crystal & symmetry & system & functional & smallest-magnitude principal value of the ¹⁴N hyperfine tensor [MHz] & ¹⁴N principal hyperfine coupling constant (middle by magnitude) [MHz] & principal ¹⁴N hyperfine coupling constant of largest magnitude [MHz] & core spin-polarisation contribution to the ¹⁴N Fermi contact term [MHz] \\
\hline
2H-aluminum nitride & - & $\mathrm{Ru_{Al}}$ center, charge +2, spin 1/2, about Cs symmetry, nucleus: N with 3 Al at 1.95 to 1.96 Å and 1 Ru at 1.96 Å, 1.96 Å from the atom with the most spin & hybrid DFT (HSE06) & -3.40 & -4.50 & 8.11 & -2.66 \\
wurtzite gallium nitride & P6$_3$mc, hexagonal & $\mathrm{Ag_{Ga}}$ center, charge 0, spin 1, about Cs symmetry, nucleus: N with 3 Ga at 1.93 to 1.95 Å and 1 Ag at 2.18 Å, with the most spin, mean of 2 alike & hybrid DFT (HSE06) & 3.07 & 4.24 & 37.8 & -12.1 \\